Simulation summary

Formula	Space group	Case	Method	Remark	Result
L12 HfPt₃	-	biaxial ε_∥ = -2.25%, (001) plane	SevenNet-0 (machine-learned potential)	without LO-TO splitting	maximum zone-center phonon frequency (no LO-TO splitting) 132 cm^-1
IrN2	P21/c	-1.2% biaxial strain in the (010) plane	HSE06	-	cell parameter a 4.744 Å; b-axis length 4.889 Å; lattice parameter c 4.784 Å; theoretical density 13.86 g/cm3; average nearest-neighbour interatomic distance 1.610 Å; distance from nitrogen to the closest atom in its first coordination shell 1.409 Å
AgMgInS3	Cm	-	PBEsol	-	E_f -0.75 eV/atom
VWO₅	Amm2, #38	-	SCAN	-	magnetic moment per atom 0.13 μ_B/atom